Calculated properties

crystal, symmetry, system, theory, remark, shortest Cd-Te bond (at the Cd core) [Å], longest Cd-Te bond (at the Cd core) [Å], shortest Cd-Cd bond (at the Cd core) [Å], longest Cd-Cd bond (at the Cd core) [Å]
CdTe, F-43m, "perfect 60° dislocation, Burgers vector 1/2⟨110⟩, line along ⟨110⟩, glide plane (111), lowest core structure found, dipole array with cores 22 Å apart", r2SCAN, not checked against measurements, 2.73, 3.00, 2.80, 2.89